First-principles data

| Crystal | Space group | System | Method | Result | observed |
|---|---|---|---|---|---|
| tetragonal BiOCl | P4/nmm | -2% uniaxial strain along [001] | PBE+D3(BJ) | lattice parameter a 3.923 Å; c-axis lattice parameter 7.182 Å; mass density 7.825 g/cm^3; avg. NN distance rNN 2.576 Å; shortest O–X distance (X in the first shell) 2.332 Å; first-shell O bond distance (max.) 2.332 Å | unstrained BiOCl (bismoclite, P4/nmm): density = 7.72 g/cm³; unstrained BiOCl (tetragonal, P4/nmm): a = 3.883, c = 7.347 Å |
| HfP2S6 | Fdd2 | -1% isotropic strain within the (001) plane | r²SCAN | calculated VBM–CBM gap 2.73 eV | - |
| As4S3Te3 | C2/m | - | DFT-LDA | V/N 23.8 Å3/atom | - |
| InGaSeTe | R3m | +1.5% biaxial strain in the (0001) plane, other dimensions held | PBE+D3(BJ) | wavenumber of the lowest-lying optical phonon at the Brillouin zone centre (negative if imaginary) 42.56 cm-1 | - |
| SbBiO4 | Cmcm | - | HSE | calculated VBM–CBM gap 3.31 eV | - |
| stishovite (SiO2) | - | +2.4% [110] uniaxial strain | BKS (force field) | strain energy Es 7.951 meV/atom; applied uniaxial stress (σ > 0 for tension) 13.47 GPa | - |
| ErTi3Ni4 | P4/mmm | - | GGA-PBE | V/N 14.8 Å3/atom | - |
| Pb2SSe | - | freestanding sheet | HSE | calculated VBM–CBM gap 1.85 eV | - |